Simulation summary

Formula & System & Theory & Remark & O K-edge absorption onset at a cross section of 0.25 Mb [eV] & Absorption-weighted mean photon energy ⟨E⟩ at the O K edge from 528 to 548 eV [eV] & Oxygen K-edge absorption peak energy (1st of 5 peaks) [eV] & hν at the 2nd of 5 O K-edge absorption maxima [eV] & E$_{peak}$ (O K-edge absorption, peak 3 of 5) [eV] & Oxygen K-edge absorption peak energy (4th of 5 peaks) [eV] \\
\hline
low-density non-crystalline InGaZnO$_{4}$ (mass density 4.75 g/cm³) & O atom (neighbours Zn at 1.85 Å (which has 3 O), Ga at 1.86 Å (4 O), In at 2.19 Å (5 O)), defect-free quenched configuration #1, spectral broadening 1 eV, measured ZnO peak used as the energy calibration standard & r2SCAN with half a core hole & such values missed their lab check; a learned potential made the glass & 531.90 & 538.97 & 533.6 & 535.7 & 538.7 & 541.3 \\